DFT results

Ti2RhPtCu2Al2 (P-4m2) | DFT (r2SCAN) | average Bader charge of Ti: 1.47 e | average Bader charge of Rh: -2.33 e | average Bader charge of Pt: -2.63 e | average Bader charge of Cu: -0.65 e | average Bader charge of Al: 1.66 e